Calculated properties

Crystal & Case & Functional & Result \\
\hline
gas-phase reaction MoH2Cp2 + SiH(NH2)3 → MoH3Cp + Si(NH2)3(cyclo[CHCHCHCHCH]) & second reactant: a molecular model of a hydride on nitride; surface modeled: silicon nitride & ωB97X-D3(BJ) & newly formed Mo–H bond distance in product 1 1.71 Å; Mayer's bond order for the new molybdenum-hydrogen bond in the first-listed product 0.91; first product's Hirshfeld charge on molybdenum 0.40 e; length of the newly formed Si–C bond in the second product 1.91 Å; Mayer bond order of the new Si-C bond in the second product 0.92; Hirshfeld atomic charge of Si in the second reaction product 0.45 e \\
gas-phase ligand exchange MoH2(EtCp)2 + SiH2Cl2 → MoH(EtCp)2Cl + SiH3Cl & - & ωB97X-D3(BJ) & length of the reacting Mo–H bond in the first reactant 1.67 Å; BO_Mayer(Mo–H) of the reacting bond in reactant 1 0.84; Hirshfeld atomic charge on molybdenum in reactant 1 0.35 e; internuclear distance of the reacting Si–Cl bond in the second reactant 2.04 Å; Mayer bond index for the Si-Cl bond that reacts in the second reactant 1.18; q_Hirshfeld(Si) in reactant 2 0.35 e \\